First-principles data

amorphous InGaZnO$_4$ generated with a cooling rate of 270 K/ps, O atom (bonded to 1 In, 1 Ga and 1 Zn; 3.73 Å from the defect) at an O vacancy holding two H (charge 0; as two H on metals; the missing O was bonded to 2 Ga and 1 Zn; nearest metals Zn at 1.8 Å, Ga at 2.0 Å, Ga at 2.2 Å, In at 3.6 Å and Zn at 3.7 Å) | DFT (r2SCAN) (remark: such values missed their lab check; a learned potential made the glass; includes a lasting rearrangement of the glass) | ¹⁷O QCC (C_Q): 5.03 MHz | EFG asymmetry parameter η: 0.65
amorphous In-Ga-Zn oxide (In:Ga:Zn = 5:1:3), O atom (bonded to 2 In and 1 Zn at 1.97 to 2.13 Å), defect-free, quenched sample 3 | LAK on r2SCAN geometries (remark: such values missed their lab check; a learned potential made the glass) | ¹⁷O QCC (C_Q): 2.64 MHz
amorphous In-Ga-Zn oxide (In:Ga:Zn = 1:1:2), O atom (bonded to 3 In and 1 Zn; to 2 In and 2 Zn without the defect; 2.08 Å from the defect) at an O vacancy holding one H (charge -1; as H on metal; the missing O was bonded to 1 In, 1 Ga and 2 Zn; nearest metals Zn at 2.0 Å, Ga at 2.0 Å, In at 2.1 Å, Zn at 2.3 Å and Zn at 3.4 Å) | LAK on r2SCAN geometries (remark: such values missed their lab check; a learned potential made the glass; it may ionize in a larger cell; metals trap two of the electrons, and in HSE06 such forms are almost never as stable as charge +1) | ¹⁷O QCC (C_Q): 1.55 MHz
amorphous 1:2:1 indium-gallium-zinc oxide, O atom (bonded to 1 In, 2 Ga and 1 Zn at 1.91 to 2.21 Å), defect-free, quenched sample 1 | DFT (r2SCAN) (remark: such values missed their lab check; a learned potential made the glass) | ¹⁷O QCC (C_Q): 2.98 MHz | EFG asymmetry parameter η: 0.26
amorphous 4:2:3 indium-gallium-zinc oxide, O atom (bonded to 1 In, 1 Ga and 1 Zn; 2.67 Å from the defect) at an O vacancy (charge +2; the missing O was bonded to 2 In, 1 Ga and 1 Zn; nearest metals In at 2.0 Å, Zn at 2.3 Å, Ga at 2.3 Å, In at 2.7 Å and In at 3.4 Å) | HSE06 on r2SCAN geometries (remark: such values missed their lab check; a learned potential made the glass; the structure isn't a minimum in HSE06) | ¹⁷O QCC (C_Q): -4.49 MHz
Ga-Zn-O in the amorphous phase (Ga:Zn at. ratio 2:1), O atom (bonded to 2 Ga and 1 Zn; 2.75 Å from the defect) at an O vacancy holding one H (charge +1; as H on metal; the missing O was bonded to 3 Ga; nearest metals Ga at 1.9 Å, Ga at 2.4 Å, Ga at 2.6 Å, Ga at 3.0 Å and Zn at 3.3 Å) | LAK on r2SCAN geometries (remark: such values missed their lab check; a learned potential made the glass; includes a lasting rearrangement of the glass) | ¹⁷O QCC (C_Q): 4.17 MHz
amorphous 3:1:2 indium-gallium-zinc oxide, O atom (bonded to 2 In and 1 Zn; to 3 In and 1 Zn without the defect; 2.70 Å from the defect) at an O vacancy holding two H (charge 0; as two H on metals; the missing O was bonded to 1 In, 1 Ga and 2 Zn; nearest metals Zn at 1.9 Å, Ga at 1.9 Å, Zn at 2.2 Å, In at 2.8 Å and Ga at 3.4 Å) | HSE06 on r2SCAN geometries (remark: such values missed their lab check; a learned potential made the glass) | ¹⁷O QCC (C_Q): 5.98 MHz
amorphous In-Zn oxide (In:Zn = 1:1), O atom (bonded to 3 In and 1 Zn; 3.24 Å from the defect) at an O vacancy (charge 0; the missing O was bonded to 1 In and 3 Zn; nearest metals Zn at 1.5 Å, Zn at 1.7 Å, Zn at 1.7 Å, Zn at 2.7 Å and In at 3.0 Å) | DFT (r2SCAN) (remark: such values missed their lab check; a learned potential made the glass; it may ionize in a larger cell; includes a lasting rearrangement of the glass) | ¹⁷O QCC (C_Q): -2.59 MHz | EFG asymmetry parameter η: 0.77
amorphous 1:1:4 indium-gallium-zinc oxide, O atom (bonded to 4 Zn; 3.06 Å from the defect) at an O vacancy holding two H (charge +2; as one H on metal and a hydroxyl; the missing O was bonded to 1 Ga and 2 Zn; nearest metals Ga at 1.8 Å, Zn at 1.9 Å, Zn at 2.9 Å, Ga at 3.3 Å and Zn at 3.4 Å) | DFT (r2SCAN) (remark: such values missed their lab check; a learned potential made the glass) | ¹⁷O QCC (C_Q): -2.57 MHz | EFG asymmetry parameter η: 0.49
amorphous 2:1:1 indium-gallium-zinc oxide, O atom (bonded to 1 In and 2 Ga; 3.38 Å from the defect) at interstitial H (charge +1; as a hydroxyl; nearest metals Ga at 2.5 Å, In at 2.7 Å, In at 3.0 Å, In at 3.3 Å and Zn at 3.5 Å) | DFT (r2SCAN) (remark: such values missed their lab check; a learned potential made the glass) | ¹⁷O QCC (C_Q): 4.88 MHz | EFG asymmetry parameter η: 0.56
amorphous In-Zn oxide (In:Zn = 1:3), O atom (bonded to 1 In and 3 Zn; 3.94 Å from the defect) at an O vacancy holding two H (charge +2; as one H on metal and a hydroxyl; the missing O was bonded to 2 In and 2 Zn; nearest metals Zn at 1.8 Å, Zn at 2.3 Å, In at 2.5 Å, In at 2.6 Å and Zn at 2.8 Å) | HSE06 on r2SCAN geometries (remark: such values missed their lab check; a learned potential made the glass) | ¹⁷O QCC (C_Q): -2.10 MHz
amorphous In-Ga-Zn oxide (In:Ga:Zn = 1:3:6), O atom (bonded to 1 In, 1 Ga and 2 Zn; 3.35 Å from the defect) at interstitial H (charge +1; as a hydroxyl; nearest metals Ga at 2.4 Å, Zn at 2.4 Å, Zn at 2.6 Å, Ga at 3.2 Å and Zn at 3.4 Å) | DFT (r2SCAN) (remark: such values missed their lab check; a learned potential made the glass) | ¹⁷O QCC (C_Q): -1.80 MHz | EFG asymmetry parameter η: 0.59
amorphous 5:1:6 indium-gallium-zinc oxide, O atom (bonded to 2 In, 1 Ga and 1 Zn; 3.13 Å from the defect) at interstitial H (charge -1; as a hydroxyl; nearest metals Zn at 2.4 Å, Zn at 2.5 Å, In at 2.6 Å, In at 2.6 Å and In at 3.1 Å) | DFT (r2SCAN) (remark: such values missed their lab check; a learned potential made the glass; it may ionize in a larger cell; metals trap two of the electrons, and in HSE06 such forms are almost never as stable as charge +1; includes a lasting rearrangement of the glass) | ¹⁷O QCC (C_Q): 2.33 MHz | EFG asymmetry parameter η: 0.86
amorphous-phase Ga$_2$O$_3$, O atom (bonded to 3 Ga; 2.89 Å from the defect) at an O vacancy (charge 0; the missing O was bonded to 3 Ga; nearest metals Ga at 1.5 Å, Ga at 1.6 Å, Ga at 2.5 Å, Ga at 3.3 Å and Ga at 3.3 Å) | DFT (r2SCAN) (remark: such values missed their lab check; a learned potential made the glass) | ¹⁷O QCC (C_Q): 5.11 MHz | EFG asymmetry parameter η: 0.54
In-Ga-O in the amorphous phase (In:Ga at. ratio 3:1), O atom (bonded to 2 In and 1 Ga at 1.89 to 2.19 Å), defect-free, quenched sample 4 | DFT (r2SCAN) (remark: such values missed their lab check; a learned potential made the glass) | ¹⁷O QCC (C_Q): 2.57 MHz | EFG asymmetry parameter η: 0.29
In-Ga-O in the amorphous phase (In:Ga at. ratio 1:1), O atom (bonded to 3 Ga; 3.92 Å from the defect) at interstitial H (charge -1; as H on metal; nearest metals Ga at 1.6 Å, Ga at 2.0 Å, Ga at 2.8 Å, In at 3.2 Å and In at 3.2 Å) | LAK on r2SCAN geometries (remark: such values missed their lab check; a learned potential made the glass; usually not the lowest form at this charge) | ¹⁷O QCC (C_Q): 5.07 MHz